Simulation summary

According to r²SCAN+rVV10, the band of the bend of GeH bonded to three Ge (2 modes per cell) at the reacting site before the step PH3(g) → PH2* + H* (at two bonded surface atoms (bare Ge and bare Ge)) on otherwise H-terminated Ge(110) (slab model with a cell area of 1.4 nm²) (remark: not checked against measurements; this method's intensities are noisy on Si and Ge, and weak ones by twofold or more) has an infrared intensity per cell for polarization perpendicular to the surface of 0.6 km/mol.